{"compound": "4H-SiC", "space_group": "P63mc", "system": "W on Si's site, 4H polytype, quasi-cubic (k) Si site, charge +2, no free-carrier scattering, 1e20 defects/cm³, averaged over directions", "method": "PBEsol (partly with r2SCAN force constants) + T-matrix and Boltzmann transport", "remark": "the same calculation in r2SCAN missed its lab check on dopants that give free carriers; the defect's scattering is probably a little low; from a small supercell, whose images affect the defect strongly", "κ_lat at room temperature with the defect modeled as a pure force-constant perturbation [W/(m K)]": 272}